Calculated properties

With rev-vdW-DF2, we obtain for the band of the symmetric N-H stretch of NH2 bonded to Si (one mode per cell) at the reacting site after the step N-H* + MoF6 → N-MoF5* + HF on β-Si₃N₄(0001) with NH₂ and NH coverages of 6.0 and 6.0 nm⁻² (slab model with a cell area of 1.5 nm²) (remark: such values missed their lab check in r2SCAN+rVV10; the product may have lower forms) an ω_harm of 3400 cm-1.